Computed values

Ga$_{3}$AlP$_{4}$ (space group P-43m), Ru interstitial, chemically ordered alloy, elemental reservoirs (Δμ$_{i}$ = 0 for all species) / HSE06 (remark: a lower state may be missing; a hybrid suits this metal reservoir poorly; not checked against measurements) / midgap formation energy 2.45 eV / thermodynamically stable charge state at E$_{F}$ = E$_{VBM}$ + E$_{g}$/2 0.00 e / defect formation energy ΔH$_{D}$,q (q = +2, E$_{F}$ = E$_{V}$) 0.80 eV / defect formation energy ΔH$_{D}$,q (q = +1, E$_{F}$ = E$_{V}$) 1.37 eV / defect formation energy ΔH$_{D}$,q (q = 0, E$_{F}$ = E$_{V}$) 2.45 eV / defect formation energy ΔH$_{D}$,q (q = -1, E$_{F}$ = E$_{V}$) 4.46 eV
complexation reaction [MoO$_{2}$(C$_{2}$O$_{4}$)$_{2}$]²⁻ + C$_{2}$H$_{2}$O$_{4}$ = [MoO$_{2}$(C$_{2}$HO$_{4}$)$_{2}$(C$_{2}$O$_{4}$)]²⁻ in water, ligand, in any protonation state: oxalate / ωB97M-V/SMD//B3LYP-D4 with 12 explicit outer waters (remark: not checked against measurements, and ωB97M-V/SMD's mean absolute error on binding constants is 2.5 log units) / log10 equilibrium constant (25 °C) -5.6 / Δ$_{r}$G⦵(25 °C) 32.0 kJ/mol
clean (010) face of orthorhombic NiSi (Pnma, shortest axis b), N atom (bonded to 2 C and Sn; one of 2 alike) of intact adsorbed Sn(NMe2)4, adsorbed at an areal density of 0.44/nm² / PBEsol ΔSCF on r2SCAN+rVV10 geometries (remark: its lab check passed, but had no case like this; the thin slab distorts; the surface is metastable, as it has a lower form; at best metastable, as a reacted form is lower) / N 1s binding energy (referenced to the Fermi level, calibrated to one measured line) 397.37 eV
a 2-atom Mn cluster on hydroxylated monoclinic HfO2(-111), with 2.3 terminal OH and 2.3 bridging OH per nm², unreacted with the surface / r2SCAN+rVV10 (remark: this method missed its lab check; may include a change of the surface itself; its magnetic state differs between methods) / heaped or upright minus flat-lying energy difference 2.10 eV
Al(C2H5)3 adsorbed on Al-terminated θ-CuAl2(001) precovered with 3.3 (Cp) per nm², cell cross-section 1.83 nm^2 / r2SCAN+rVV10//rev-vdW-DF2 (remark: a rough estimate, and no saddle; the path's top lies elsewhere) / penetration barrier through the adlayer, relative to the gas-phase molecule 0.72 eV
MoSi$_{2}$ deposited by thermal ALD (MoBr$_{4}$ pulse, then SiH$_{4}$ pulse) on Mo/Si-terminated tetragonal MoSi$_{2}$(110), doses: 10 Pa for 2 s then 100 Pa for 10 s, with 5 s purges / a mean-field microkinetic model on optB88-vdW//rev-vdW-DF2 (worse than guessing on published processes) (remark: this model missed its lab check; growth from the precursor alone may be false; no growth of MoSi2; that may be false, as this functional puts deposition too far uphill) / net growth per cycle of molybdenum at a deposition temperature of 100 °C 0.00 atoms/nm² / net growth per cycle of silicon at a deposition temperature of 100 °C 0.00 atoms/nm² / net growth per cycle of molybdenum at a deposition temperature of 200 °C 0.00 atoms/nm² / net growth per cycle of silicon at a deposition temperature of 200 °C 0.00 atoms/nm² / net growth per cycle of molybdenum at a deposition temperature of 300 °C 0.00 atoms/nm² / net growth per cycle of silicon at a deposition temperature of 300 °C 0.00 atoms/nm²
a-In–Ga–Zn–O with cation ratio In:Ga:Zn = 5:1:6, O atom (bonded to 1 Ga and 2 Zn at 1.81 to 1.94 Å), defect-free, melt-quenched sample 6 / HSE06 on r2SCAN geometries (remark: such values missed their lab check; a learned potential made the glass) / ¹⁷O quadrupolar coupling constant C_Q 4.07 MHz
reconstructed OH-terminated amorphous Al$_{2}$O$_{3}$ after addition of HF at 5.4 per nm², recoil ejection of H2O from the surface, 1.136 eV recoil of H$_{2}$O as a whole along the outward surface normal, no covalent bonds to the surface, O 0.96 Å below the highest atom, 1.11 nm² cell, 0 K, single trajectory / r2SCAN molecular dynamics (remark: may be off, as the trajectory didn't conserve energy well; a learned potential made the glass) / ΔPE at 16.3 fs 0.24 eV / ΔPE at 32.8 fs 0.44 eV / ΔPE at 52.3 fs 0.58 eV / ΔPE at 74.8 fs 0.67 eV / ΔPE at 98.8 fs 0.77 eV / ΔPE at 125.8 fs 0.85 eV
Co (space group Fm-3m), S trapped at a vacancy, ferromagnetic, vacancies in equilibrium, under 1 bar each of H2S and H2, if no compound forms / r2SCAN on rescaled RPBE geometries (remark: not checked against measurements; it has a very soft mode at the vacancy, so its vibrations are rough; this functional tends to overestimate metals' moments) / log10 of the sulfur solubility (atoms per host atom) at 100 °C -18.5 / log10 of the sulfur solubility (atoms per host atom) at 400 °C -10.4 / log10 of the sulfur solubility (atoms per host atom) at 800 °C -6.5
gaseous NiCp2, name: bis(cyclopentadienyl)nickel / binary-encounter-Bethe (BEB) theory on G0W0 levels//ωB97X-D3(BJ) (remark: not checked against measurements) / electron collisional ionisation rate coefficient in a Maxwellian plasma with kT_e = 2 eV 1.4e-15 m³/s / electron collisional ionisation rate coefficient in a Maxwellian plasma with kT_e = 3 eV 8.2e-15 m³/s / electron collisional ionisation rate coefficient in a Maxwellian plasma with kT_e = 5 eV 4.4e-14 m³/s / electron collisional ionisation rate coefficient in a Maxwellian plasma with kT_e = 10 eV 2e-13 m³/s
rutile (TiO$_{2}$), Ga-Al pair (Ga$_\text{Ti}$–Al$_\text{Ti}$), charge -1, spin 1/2, about C1 symmetry, nucleus: Ti with 6 O at 1.89 to 2.00 Å, 4.45 Å from the atom with the most spin / HSE06 (remark: this charge is never the stable one) / ⁴⁷Ti Fermi contact term a$_{iso}$ -0.53 MHz / A$_{dip}$(⁴⁷Ti) (A∥ = A$_{iso}$ + 2A_dip) -0.16 MHz / C$_{Q}$(⁴⁷Ti) -20.3 MHz / EFG asymmetry parameter η 0.34 / Voronoi spin population of the atom 0.001 electrons
NbN (space group P-6m2), vacancy-assisted Pd migration, substitutional on the N site, paired with V_N / optB86b-vdW on r2SCAN geometries (remark: the same calculation in r2SCAN missed its lab check; an upper bound) / diffusion activation energy at constant vacancy concentration 2.36 eV
single O adatom on the Ag(110) surface / r2SCAN+rVV10 / d$_{TS}$(ad–Ag), shortest, lowest-barrier hop 2.18 Å / transition-state height above the clean surface's topmost atom, for the lowest-barrier hop 0.53 Å / net atomic charge from Bader analysis at the saddle of the easiest hop -0.98 e / adatom spin moment magnitude (Hirshfeld) at the lowest-barrier hopping saddle point 0.00 Bohr magnetons
a-In–Ga–Zn–O with cation ratio In:Ga:Zn = 1:3:6, O atom (of a hydroxyl; neighbours Zn at 2.01 Å (which has 4 O), In at 2.24 Å (4 O); H at 0.980 Å; 0.98 Å from the defect) at interstitial H (charge -1; as a hydroxyl; nearest metals Zn at 2.5 Å, Zn at 2.6 Å, In at 2.7 Å, In at 2.8 Å and In at 3.1 Å) / r²SCAN (remark: such values missed their lab check; a learned potential made the glass; metals trap two of the electrons, and in HSE06 such forms are almost never as stable as charge +1) / ¹⁷O quadrupolar coupling constant C_Q -4.91 MHz / EFG asymmetry parameter η 0.84
reaction Ru(cymene)(chd)* → Ru(chd)* + cymene* on Ru(0001) precovered with 5.7 NH per nm², 1.59 nm² cell, chd: 1,3-cyclohexadiene, cymene: p-cymene / rev-vdW-DF2 (remark: this method missed its lab check on clean surfaces' barriers; the path may rise further; only an estimate, as no saddle converged) / activation energy (E$_{a}$) relative to the adsorbed reactant state 1.07 eV
ZrO$_{2}$ in the tetragonal P42/nmc phase with 6.25% lanthanum and 6.25% niobium substitution on the cation sublattice, in-plane lattice fixed to the polar phase's (001) plane at 0% biaxial strain, most stable orientation of this phase, one Zr$_{28}$La$_{2}$Nb$_{2}$O$_{64}$ special quasirandom structure / HSE06 on r2SCAN+rVV10 geometries (remark: the same calculation in r2SCAN+rVV10 missed its lab check) / energy relative to the polar orthorhombic Pca2_1 film 8.8 meV per formula unit